[PBEsol on HSE06 geometries] wurtzite aluminum nitride, pair made of a N-site vacancy and O incorporated on the N sublattice, q = +1, S = 1/2, approximate Cs symmetry: total spin-up minus spin-down population of the Al atoms = 0.69 electrons, total spin-up minus spin-down population of the N atoms = 0.24 electrons, total spin-up minus spin-down population of the O atoms = 0.07 electrons
[HSE06 hybrid DFT] sapphire (aluminium oxide), Al self-interstitial, charge state 0, total spin 1/2, approximate point group C3 (remark: the state is in doubt): total spin-up minus spin-down population of the Al atoms = 0.65 electrons, total spin-up minus spin-down population of the O atoms = 0.35 electrons